First-principles data

palladium disulfide (Pbca), substitutional gold on the palladium site, 25% Au substitution | DFT-LDA | D(E) averaged from about 0.4 eV below to about 0.4 eV above E_F: 0.382 states/eV per atom
Ge₃LaRh (Fmm2), biaxially strained by +1.2% in the ordered crystal's own (110) plane | AM05 | D(E) averaged from about 0.4 eV below to about 0.4 eV above E_F: 0.333 states/eV per atom
NbWMoSi6 (I4mm), neutral Nb vacancy, 36-atom cell | DFT (PBE) | D(E) averaged from about 0.4 eV below to about 0.4 eV above E_F: 0.281 states/eV per atom
MoS₄Ta (C2/m) | PBE+D3(BJ) (remark: doubtful) | D(E) averaged from about 0.4 eV below to about 0.4 eV above E_F: 0.426 states/eV per atom
TaWMoSi6 (Cm), neutral Ta-on-Si antisite (next to 3 Mo, 5 Si and 2 Ta), 27-atom cell | DFT (r2SCAN) | D(E) averaged from about 0.4 eV below to about 0.4 eV above E_F: 0.206 states/eV per atom
CdFeO₂ (R-3m), substitutional nitrogen on the oxygen site, 25% N substitution | DFT (r2SCAN) | D(E) averaged from about 0.4 eV below to about 0.4 eV above E_F: 0.474 states/eV per atom | DOS spin polarization near E_F: -79.50 % | net spin magnetisation per cell: 9.019 Bohr magnetons | largest single-site spin moment (m_max): 3.941 Bohr magnetons
Rh2Al5 (P63/mmc), neutral Al vacancy (next to 8 Al and 4 Rh), 28-atom cell | DFT (PBEsol) | D(E) averaged from about 0.4 eV below to about 0.4 eV above E_F: 0.310 states/eV per atom
B₄CoFe₂Ni (Pm), substitutional aluminum on the boron site (next to 2 B, 2 Co, 3 Fe and 2 Ni), 25% Al substitution | DFT-LDA | D(E) averaged from about 0.4 eV below to about 0.4 eV above E_F: 0.674 states/eV per atom | DOS spin polarization near E_F: -5.57 % | net spin magnetisation per cell: 0.595 Bohr magnetons | largest single-site spin moment (m_max): 0.609 Bohr magnetons